| compound | space group | system | method | remark | result |
|---|---|---|---|---|---|
| Pd2S3 | R-3 | - | r²SCAN | - | formation enthalpy -0.3 eV per atom |
| Cu4Al3 | C2/m | - | PET-MAD-S 1.6 (machine-learned potential) | doubtful: it relaxed to a cell whose proportions differ from the given one's by over 8% | elastic Debye temperature θ_D 347.5 K |
| Nb2Co3Al | P4/mmm | - | PBEsol+SOC | - | average DOS within approximately ±0.2 eV of the Fermi level 0.892 states/eV per atom |
| Mg5Ag6Al | Immm | - | GGA-PBEsol | - | average DOS within approximately ±0.4 eV of the Fermi level 0.266 states/eV per atom; arithmetic mean of the Voigt and Reuss shear moduli 33.43 GPa; modulus of elasticity (Hill average) 87.73 GPa; Poisson's ratio (Voigt–Reuss–Hill average) 0.312; polycrystalline longitudinal elastic wave velocity v_l 4.389 km s⁻¹; transverse elastic wave velocity in the polycrystal 2.293 km s⁻¹ |
| 2H-CuAlO2 | P63/mmc | +2.4% strain applied along the [11-20] axis | DD-r²SCANH | - | computed band gap 3.8 eV |
| Y3TaCo8 | R3m | - | optB88-vdW | doubtful: it includes the strain energy of another functional's geometry | formation enthalpy -0.2 eV per atom |
| LiMnAu2 | Fm-3m | - | TM | - | average DOS within approximately ±0.2 eV of the Fermi level 0.442 states/eV per atom; mean Fermi velocity ⟨v_F⟩ 7.897 10⁵ m/s; spin polarisation near the Fermi level -31.85 %; highest spin magnetic moment among all atomic sites 3.916 μ_B |
| F | Cmce | - | HSE06+D3 | - | computed minimum direct band gap 6.549 eV |
| Nb2Co4Pt3 | P-3m1 | - | GGA-PBEsol | without LO-TO splitting | highest optical phonon frequency at Γ 231 cm^-1 |
| CuNiO2 | R-3m | - | vdW-DF-C09 | - | net spin moment 0.2 μB/atom |
| Ca8Hg6AlCd | Cmmm | - | SevenNet-l3i5 (machine-learned potential) | - | arithmetic mean of the Voigt and Reuss shear moduli 15.98 GPa; modulus of elasticity (Hill average) 41.75 GPa; Poisson's ratio (Voigt–Reuss–Hill average) 0.306; polycrystalline longitudinal elastic wave velocity v_l 3.014 km s⁻¹; transverse elastic wave velocity in the polycrystal 1.593 km s⁻¹; elastic Debye temperature θ_D 175.8 K |
| Sr2YScCu4Zn4 | C2/m | - | r²SCAN+rVV10+SOC | - | average DOS within approximately ±0.4 eV of the Fermi level 0.707 states/eV per atom |